First-principles data

DFT (PBEsol) run on Mg₄S₂SeTe [#115] finished: enthalpy of formation = -1.19 eV per atom
r2SCAN+rVV10 run on LaYCu4Si4 [Cmmm] finished: enthalpy of formation = -0.63 eV per atom
SevenNet-l3i5 (machine-learned potential) run on K₂SSb₂Se₃ [#1] finished: enthalpy of formation = -0.73 eV per atom
MS-PBEl run on Ag₄MgTi [#65] finished: enthalpy of formation = -0.13 eV per atom